Compound, Space group, Theory, Average volume per atom [Å³ per atom]
ZrSn4S10, C2/m, r2SCAN+D3(BJ)-ATM, 23
NdCuAl3, I4mm, GGA-PBEsol, 19